Calculated properties

HSE run on Ga6AlP2As5 (No. 8), Sb_P (next to 1 Al and 3 Ga), 1/6 substitution finished: calculated largest gap near E_F = 1.772 eV, calculated highest occupied to lowest unoccupied eigenvalue gap = 1.772 eV